DFT results

Crystal & Space group & Theory & Remark & Result \\
\hline
Cu3NbS4(110) on rhombohedral BaTiO3(11-20) & - & r2SCAN+rVV10 with HSE06 band edges & - & E_v(Cu3NbS4) - E_v(BaTiO3) 2.22 eV; E_c(Cu3NbS4) - E_c(BaTiO3) 1.13 eV \\
SnS(100)/trigonal SiO2(10-10) stack & - & r2SCAN+rVV10 & - & minimum atom–atom distance between film and substrate 1.99 angstrom \\
PtP2(100) on BaSnO3(100) & - & r2SCAN+rVV10 with HSE06 band edges & - & E_v(PtP2) - E_v(BaSnO3) 2.24 eV; E_c(PtP2) - E_c(BaSnO3) 1.42 eV \\
BaI2(101) on In2O3(110) & - & r2SCAN+rVV10 with HSE06 band edges & - & E_v(BaI2) - E_v(In2O3) 0.708 eV; E_c(BaI2) - E_c(In2O3) 2.00 eV \\
Sr2PdO3(001) on SrTiO3(110) & - & r2SCAN+rVV10 with HSE06 band edges & - & E_v(Sr2PdO3) - E_v(SrTiO3) 1.86 eV; E_c(Sr2PdO3) - E_c(SrTiO3) 0.559 eV \\
Bi2GeTe4(0001)/MoSe2(0001) stack & - & r2SCAN+rVV10 & - & separation work 0.268 J m⁻²; minimum atom–atom distance between film and substrate 3.68 angstrom; dipole-induced potential shift at the interface -0.0336 eV \\
DyCu2Al5 & Immm & DFT-r2SCAN & - & volume 17 Å3/atom \\
HfSiS(001)/ScAlN2(010) [wurtzite (10-10)] stack & - & r2SCAN+rVV10 & this method failed a lab check: work of separation & separation work 0.794 J m⁻² \\